{"compound": "WSeTe", "space_group": "P-6m2, No. 187", "system": "substitutional niobium on the tungsten site (next to 6 Te), under -0.5% of biaxial strain in the (0001) plane, 1 in 8", "method": "r2SCAN+rVV10", "remark": "doubtful: it includes the strain energy of another functional's geometry", "substitution energy [eV]": -1.00}
{"compound": "Mg₂Ge", "system": "(111)-oriented film, about 11 Å thick, with Be for the outermost Mg", "method": "rSCAN", "calculated VBM–CBM gap [eV]": 0.59}